[Boltzmann equation in r2SCAN, with Sr's mass set to 137.3] Sr2Sc2O5 (Ima2, orthorhombic), temperature: 300, mass of: Sr, mass: 137.3: relative coherence contribution to the lattice thermal conductivity at 300 K (BTE, r2SCAN, one element's mass changed) = 16.32 %, four-phonon scattering fraction for heat-carrying modes at 300 K from the Boltzmann transport equation with r2SCAN and an altered atomic mass for one element = 11.0 %, phonon mean free path at 50% cumulative lattice thermal conductivity at 300 K (BTE, r2SCAN, one element's mass changed) = 39.4 nm, a-axis lattice thermal conductivity κ_lat at 300 K with mass substitution on one element (r2SCAN, phonon BTE) = 2.85 W/(m·K), κ_L along b at 300 K (r2SCAN, phonon BTE, modified mass for one element) = 3.09 W/(m·K), c-axis lattice thermal conductivity at 300 K from the Boltzmann transport equation in r2SCAN with the atomic mass of one element altered = 3.41 W/(m·K)
[Boltzmann equation in r2SCAN, with Hg's mass set to 65.4] Hg2ZnS3 (Cmc21), temperature: 300, mass of: Hg, mass: 65.4: relative coherence contribution to the lattice thermal conductivity at 300 K (BTE, r2SCAN, one element's mass changed) = 11.74 %, four-phonon scattering fraction for heat-carrying modes at 300 K from the Boltzmann transport equation with r2SCAN and an altered atomic mass for one element = 37.8 %, phonon mean free path at 50% cumulative lattice thermal conductivity at 300 K (BTE, r2SCAN, one element's mass changed) = 21.0 nm, a-axis lattice thermal conductivity κ_lat at 300 K with mass substitution on one element (r2SCAN, phonon BTE) = 1.58 W/(m·K), κ_L along b at 300 K (r2SCAN, phonon BTE, modified mass for one element) = 1.59 W/(m·K), c-axis lattice thermal conductivity at 300 K from the Boltzmann transport equation in r2SCAN with the atomic mass of one element altered = 1.73 W/(m·K)
[Boltzmann equation in r2SCAN, with B's mass set to 27] Cu2InBS4 (I-4, tetragonal), temperature: 300, mass of: B, mass: 27.0: relative coherence contribution to the lattice thermal conductivity at 300 K (BTE, r2SCAN, one element's mass changed) = 3.63 %, four-phonon scattering fraction for heat-carrying modes at 300 K from the Boltzmann transport equation with r2SCAN and an altered atomic mass for one element = 11.6 %, phonon mean free path at 50% cumulative lattice thermal conductivity at 300 K (BTE, r2SCAN, one element's mass changed) = 64.0 nm, a-axis lattice thermal conductivity κ_lat at 300 K with mass substitution on one element (r2SCAN, phonon BTE) = 4.16 W/(m·K), κ_L along b at 300 K (r2SCAN, phonon BTE, modified mass for one element) = 4.16 W/(m·K), c-axis lattice thermal conductivity at 300 K from the Boltzmann transport equation in r2SCAN with the atomic mass of one element altered = 4.13 W/(m·K)
[Boltzmann equation in r2SCAN, with As's mass set to 31] chalcopyrite magnesium silicon arsenide, temperature: 300, mass of: As, mass: 31.0: relative coherence contribution to the lattice thermal conductivity at 300 K (BTE, r2SCAN, one element's mass changed) = 0.99 %, four-phonon scattering fraction for heat-carrying modes at 300 K from the Boltzmann transport equation with r2SCAN and an altered atomic mass for one element = 7.6 %, phonon mean free path at 50% cumulative lattice thermal conductivity at 300 K (BTE, r2SCAN, one element's mass changed) = 192.9 nm, a-axis lattice thermal conductivity κ_lat at 300 K with mass substitution on one element (r2SCAN, phonon BTE) = 22.09 W/(m·K), κ_L along b at 300 K (r2SCAN, phonon BTE, modified mass for one element) = 22.09 W/(m·K), c-axis lattice thermal conductivity at 300 K from the Boltzmann transport equation in r2SCAN with the atomic mass of one element altered = 22.17 W/(m·K)
[Boltzmann equation in r2SCAN, with Cu's mass set to 6.9] chalcopyrite CuGaSe2 (I-42d), temperature: 300, mass of: Cu, mass: 6.9: relative coherence contribution to the lattice thermal conductivity at 300 K (BTE, r2SCAN, one element's mass changed) = 0.52 %, four-phonon scattering fraction for heat-carrying modes at 300 K from the Boltzmann transport equation with r2SCAN and an altered atomic mass for one element = 13.7 %, phonon mean free path at 50% cumulative lattice thermal conductivity at 300 K (BTE, r2SCAN, one element's mass changed) = 703.0 nm, a-axis lattice thermal conductivity κ_lat at 300 K with mass substitution on one element (r2SCAN, phonon BTE) = 26.46 W/(m·K), κ_L along b at 300 K (r2SCAN, phonon BTE, modified mass for one element) = 26.46 W/(m·K), c-axis lattice thermal conductivity at 300 K from the Boltzmann transport equation in r2SCAN with the atomic mass of one element altered = 27.28 W/(m·K)
[Boltzmann equation in r2SCAN, with Ta's mass set to 30] Sr3TaAs3O (Pnma, orthorhombic), temperature: 300, mass of: Ta, mass: 30.0: relative coherence contribution to the lattice thermal conductivity at 300 K (BTE, r2SCAN, one element's mass changed) = 4.66 %, four-phonon scattering fraction for heat-carrying modes at 300 K from the Boltzmann transport equation with r2SCAN and an altered atomic mass for one element = 10.0 %, phonon mean free path at 50% cumulative lattice thermal conductivity at 300 K (BTE, r2SCAN, one element's mass changed) = 26.9 nm, a-axis lattice thermal conductivity κ_lat at 300 K with mass substitution on one element (r2SCAN, phonon BTE) = 5.33 W/(m·K), κ_L along b at 300 K (r2SCAN, phonon BTE, modified mass for one element) = 3.58 W/(m·K), c-axis lattice thermal conductivity at 300 K from the Boltzmann transport equation in r2SCAN with the atomic mass of one element altered = 2.05 W/(m·K)
[Boltzmann equation in r2SCAN, with O's mass set to 1] BaSiO3 (R-3m), temperature: 300, mass of: O, mass: 1.0: relative coherence contribution to the lattice thermal conductivity at 300 K (BTE, r2SCAN, one element's mass changed) = 2.82 %, four-phonon scattering fraction for heat-carrying modes at 300 K from the Boltzmann transport equation with r2SCAN and an altered atomic mass for one element = 5.7 %, phonon mean free path at 50% cumulative lattice thermal conductivity at 300 K (BTE, r2SCAN, one element's mass changed) = 95.1 nm, a-axis lattice thermal conductivity κ_lat at 300 K with mass substitution on one element (r2SCAN, phonon BTE) = 7.62 W/(m·K), κ_L along b at 300 K (r2SCAN, phonon BTE, modified mass for one element) = 7.62 W/(m·K), c-axis lattice thermal conductivity at 300 K from the Boltzmann transport equation in r2SCAN with the atomic mass of one element altered = 12.05 W/(m·K)
[Boltzmann equation in r2SCAN+rVV10, with S's mass set to 154.5] 1T-hafnium disulfide, temperature: 300, mass of: S, mass: 154.5: relative coherence contribution to the lattice thermal conductivity at 300 K (BTE, r2SCAN, one element's mass changed) = 0.00 %, four-phonon scattering fraction for heat-carrying modes at 300 K from the Boltzmann transport equation with r2SCAN and an altered atomic mass for one element = 7.0 %, phonon mean free path at 50% cumulative lattice thermal conductivity at 300 K (BTE, r2SCAN, one element's mass changed) = 64.8 nm, a-axis lattice thermal conductivity κ_lat at 300 K with mass substitution on one element (r2SCAN, phonon BTE) = 13.09 W/(m·K), κ_L along b at 300 K (r2SCAN, phonon BTE, modified mass for one element) = 13.09 W/(m·K), c-axis lattice thermal conductivity at 300 K from the Boltzmann transport equation in r2SCAN with the atomic mass of one element altered = 2.06 W/(m·K)
[Boltzmann equation in r2SCAN, with Ga's mass set to 27] Cu2Ga2SeS3 (C2, monoclinic), temperature: 300, mass of: Ga, mass: 27.0: relative coherence contribution to the lattice thermal conductivity at 300 K (BTE, r2SCAN, one element's mass changed) = 1.79 %, four-phonon scattering fraction for heat-carrying modes at 300 K from the Boltzmann transport equation with r2SCAN and an altered atomic mass for one element = 10.9 %, phonon mean free path at 50% cumulative lattice thermal conductivity at 300 K (BTE, r2SCAN, one element's mass changed) = 214.7 nm, a-axis lattice thermal conductivity κ_lat at 300 K with mass substitution on one element (r2SCAN, phonon BTE) = 7.31 W/(m·K), κ_L along b at 300 K (r2SCAN, phonon BTE, modified mass for one element) = 6.05 W/(m·K), c-axis lattice thermal conductivity at 300 K from the Boltzmann transport equation in r2SCAN with the atomic mass of one element altered = 7.60 W/(m·K)
[Boltzmann equation in r2SCAN, with Cd's mass set to 65.4] CdZn3S4 (I-42m), temperature: 300, mass of: Cd, mass: 65.4: relative coherence contribution to the lattice thermal conductivity at 300 K (BTE, r2SCAN, one element's mass changed) = 1.04 %, four-phonon scattering fraction for heat-carrying modes at 300 K from the Boltzmann transport equation with r2SCAN and an altered atomic mass for one element = 20.0 %, phonon mean free path at 50% cumulative lattice thermal conductivity at 300 K (BTE, r2SCAN, one element's mass changed) = 249.8 nm, a-axis lattice thermal conductivity κ_lat at 300 K with mass substitution on one element (r2SCAN, phonon BTE) = 20.93 W/(m·K), κ_L along b at 300 K (r2SCAN, phonon BTE, modified mass for one element) = 20.93 W/(m·K), c-axis lattice thermal conductivity at 300 K from the Boltzmann transport equation in r2SCAN with the atomic mass of one element altered = 20.39 W/(m·K)
[Boltzmann equation in r2SCAN, with Sr's mass set to 138.9] Sr2LuBiO6 (P21/c), temperature: 300, mass of: Sr, mass: 138.9: relative coherence contribution to the lattice thermal conductivity at 300 K (BTE, r2SCAN, one element's mass changed) = 9.70 %, four-phonon scattering fraction for heat-carrying modes at 300 K from the Boltzmann transport equation with r2SCAN and an altered atomic mass for one element = 9.6 %, phonon mean free path at 50% cumulative lattice thermal conductivity at 300 K (BTE, r2SCAN, one element's mass changed) = 52.5 nm, a-axis lattice thermal conductivity κ_lat at 300 K with mass substitution on one element (r2SCAN, phonon BTE) = 3.66 W/(m·K), κ_L along b at 300 K (r2SCAN, phonon BTE, modified mass for one element) = 3.78 W/(m·K), c-axis lattice thermal conductivity at 300 K from the Boltzmann transport equation in r2SCAN with the atomic mass of one element altered = 3.81 W/(m·K)
[Boltzmann equation in r2SCAN+rVV10, with As's mass set to 124.1] AgIn2AsTe2 (I-4m2, tetragonal), temperature: 300, mass of: As, mass: 124.1: relative coherence contribution to the lattice thermal conductivity at 300 K (BTE, r2SCAN, one element's mass changed) = 4.47 %, four-phonon scattering fraction for heat-carrying modes at 300 K from the Boltzmann transport equation with r2SCAN and an altered atomic mass for one element = 30.6 %, phonon mean free path at 50% cumulative lattice thermal conductivity at 300 K (BTE, r2SCAN, one element's mass changed) = 20.0 nm, a-axis lattice thermal conductivity κ_lat at 300 K with mass substitution on one element (r2SCAN, phonon BTE) = 2.40 W/(m·K), κ_L along b at 300 K (r2SCAN, phonon BTE, modified mass for one element) = 2.40 W/(m·K), c-axis lattice thermal conductivity at 300 K from the Boltzmann transport equation in r2SCAN with the atomic mass of one element altered = 1.37 W/(m·K)
[Boltzmann equation in r2SCAN, with Ti's mass set to 178.5] zircon-type titanium orthosilicate, temperature: 300, mass of: Ti, mass: 178.5: relative coherence contribution to the lattice thermal conductivity at 300 K (BTE, r2SCAN, one element's mass changed) = 6.95 %, four-phonon scattering fraction for heat-carrying modes at 300 K from the Boltzmann transport equation with r2SCAN and an altered atomic mass for one element = 8.5 %, phonon mean free path at 50% cumulative lattice thermal conductivity at 300 K (BTE, r2SCAN, one element's mass changed) = 14.8 nm, a-axis lattice thermal conductivity κ_lat at 300 K with mass substitution on one element (r2SCAN, phonon BTE) = 7.42 W/(m·K), κ_L along b at 300 K (r2SCAN, phonon BTE, modified mass for one element) = 7.42 W/(m·K), c-axis lattice thermal conductivity at 300 K from the Boltzmann transport equation in r2SCAN with the atomic mass of one element altered = 7.07 W/(m·K)
[Boltzmann equation in r2SCAN, with Si's mass set to 72.6] orthorhombic ruthenium sesquisilicide, temperature: 300, mass of: Si, mass: 72.6: relative coherence contribution to the lattice thermal conductivity at 300 K (BTE, r2SCAN, one element's mass changed) = 33.74 %, four-phonon scattering fraction for heat-carrying modes at 300 K from the Boltzmann transport equation with r2SCAN and an altered atomic mass for one element = 13.5 %, phonon mean free path at 50% cumulative lattice thermal conductivity at 300 K (BTE, r2SCAN, one element's mass changed) = 4.1 nm, a-axis lattice thermal conductivity κ_lat at 300 K with mass substitution on one element (r2SCAN, phonon BTE) = 1.53 W/(m·K), κ_L along b at 300 K (r2SCAN, phonon BTE, modified mass for one element) = 1.82 W/(m·K), c-axis lattice thermal conductivity at 300 K from the Boltzmann transport equation in r2SCAN with the atomic mass of one element altered = 2.26 W/(m·K)
[Boltzmann equation in r2SCAN, with Hg's mass set to 107.9] Hg2Mo2O7 (P-1, triclinic), temperature: 300, mass of: Hg, mass: 107.9: relative coherence contribution to the lattice thermal conductivity at 300 K (BTE, r2SCAN, one element's mass changed) = 18.84 %, four-phonon scattering fraction for heat-carrying modes at 300 K from the Boltzmann transport equation with r2SCAN and an altered atomic mass for one element = 18.7 %, phonon mean free path at 50% cumulative lattice thermal conductivity at 300 K (BTE, r2SCAN, one element's mass changed) = 9.0 nm, a-axis lattice thermal conductivity κ_lat at 300 K with mass substitution on one element (r2SCAN, phonon BTE) = 2.89 W/(m·K), κ_L along b at 300 K (r2SCAN, phonon BTE, modified mass for one element) = 2.04 W/(m·K), c-axis lattice thermal conductivity at 300 K from the Boltzmann transport equation in r2SCAN with the atomic mass of one element altered = 2.68 W/(m·K)
[Boltzmann equation in r2SCAN+D4, with S's mass set to 79] GaS (R3m), temperature: 300, mass of: S, mass: 79.0: relative coherence contribution to the lattice thermal conductivity at 300 K (BTE, r2SCAN, one element's mass changed) = 0.12 %, four-phonon scattering fraction for heat-carrying modes at 300 K from the Boltzmann transport equation with r2SCAN and an altered atomic mass for one element = 10.0 %, phonon mean free path at 50% cumulative lattice thermal conductivity at 300 K (BTE, r2SCAN, one element's mass changed) = 111.0 nm, a-axis lattice thermal conductivity κ_lat at 300 K with mass substitution on one element (r2SCAN, phonon BTE) = 35.53 W/(m·K), κ_L along b at 300 K (r2SCAN, phonon BTE, modified mass for one element) = 35.53 W/(m·K), c-axis lattice thermal conductivity at 300 K from the Boltzmann transport equation in r2SCAN with the atomic mass of one element altered = 1.87 W/(m·K)